Computed values

r²SCAN predicts that interstitial W (Wᵢ) in tetragonal TiBaO₃ (P4mm) (remark: the perfect host is probably unstable at 0 K; the guest may have taken a host atom's site; this charge state isn't settled) has a Bader charge of the W atom (defect charge 0) of 2.25 e.